Computed values

formula  space group  system  theory  remark  work function Φ [eV]
BaCuSn  C2/m, no. 12  (0 1 0) facet, 4.4 Å film  DFT (PBEsol)  -  2.57
Pb2CdO2I2  -  fluorine-on-oxygen substitution in a sheet, 1 in 10  HSE06 hybrid DFT  doubtful  2.74
BaNiGa2  R-3m, no. 166  (10-10) facet, 6.0 Å film  r2SCAN meta-GGA  -  3.16
TiTa2Te4  C2/m, no. 12  (1 1 0) facet, 6.9 Å film  r2SCAN meta-GGA  doubtful  4.54
Sr6AlSb2  P-62m  (10-10) surface, 7.5 Å film  BLYP  -  1.00
Ba2Bi  I4/mmm, no. 139  (1 0 0) facet, 10.4 Å film  DFT (PBEsol)  -  2.16
W6Ag  -  (110) slab, about 8 Å thick ({521} on the underlying cubic axes), with Ta for the outermost W  r2SCAN meta-GGA  -  3.68
MgZnGa  P-6m2, no. 187  (11-20) facet, 10.8 Å film  r2SCAN+D3(BJ)  doubtful  4.28
V2GaC  R3m  (11-20) surface, 8.7 Å film  DFT (PBEsol)  -  3.72
Pt2Ni3Sn4  P3m1, no. 156  (11-20) facet, 8.3 Å film  HSE06 hybrid DFT  -  4.57
CaRhPtGa2  P4/nmm  (100) surface, 4.2 Å film  r2SCAN+rVV10  -  3.96
W2PtPd3  -  (110) slab, about 9 Å thick (on the ordered crystal's own axes), with Cu for the outermost Pd  HSE06 hybrid DFT  -  4.94
CaLaCo4Ge4  P4/mmm, no. 123  (1 0 1) facet, 11.1 Å film  HSE06 hybrid DFT  -  4.33
Rb2ZnGe  Cmcm, no. 63  (0 1 0) facet, 11.8 Å film  r2SCAN meta-GGA  -  2.42
CaNiAgGe  P4/nmm, no. 129  (1 0 0) facet, 3.9 Å film  DFT (PBEsol)  -  4.07
fluorite PaO2  -  (3 1 1) facet, 8.1 Å film  r2SCAN meta-GGA  -  2.90
TiV2C2  -  (11-20) slab, about 7 Å thick (on the ordered crystal's own axes), with Cr for the outermost Ti  DFT-LDA  -  4.19
VMo5  Cmmm, no. 65  (1 0 0) facet, 4.4 Å film  DFT (PBEsol)  -  4.52
PdNi4  I4/m, no. 87  (1 1 0) facet, 12.0 Å film  r2SCAN meta-GGA  -  4.36
TaRu2  I41/amd, no. 141  (0 0 1) facet, 12.0 Å film  HSE06 hybrid DFT  doubtful  5.02
TaSnSSe3  -  bismuth-on-selenium substitution (next to 1 Sn and 2 Ta) in a sheet, 16.7% Bi  WC  doubtful  4.96
RuRh8  -  (100) slab, about 8 Å thick ({110} on the underlying cubic axes), with Co for the outermost Rh  HSEsol  doubtful  4.31
Hf3Pd2NiGaAl2  Amm2  (010) surface, 12.2 Å film  DFT (PBEsol)  -  4.14
CaPdGa2Ge  I4mm, no. 107  (1 0 0) facet, 4.1 Å film  r2SCAN meta-GGA  -  3.67